Computed values

When LiTlWO₄ [F4̄3m] is calculated with HSE06, the computed bandgap energy is 5.26 eV.